DFT-r2SCAN predicts that Zn2SnTa2O8 [C2/c, No. 15] has a K of 121 GPa.
DFT-r2SCAN predicts that Y3InAl [Cmcm, No. 63] has a K of 56.8 GPa.
r2SCAN+rVV10 predicts that FrLiS [P4/nmm, No. 129] has a K of 23.4 GPa.
DFT-r2SCAN gives BaLa2ScO5 [Immm, No. 71] a K of 120 GPa.
DFT-r2SCAN predicts that Ta2Ru3Rh3 [Pmmm, No. 47] has a K of 291 GPa.
DFT-r2SCAN predicts that RuPd4Pt5 [P4/mmm, No. 123] has a K of 234 GPa.
DFT-r2SCAN gives BaLaZrN3 [P21/m] a K of 105 GPa.
r2SCAN+rVV10 predicts that C34H22N6O14Zn4 [P-1, No. 2] has a K of 28.2 GPa.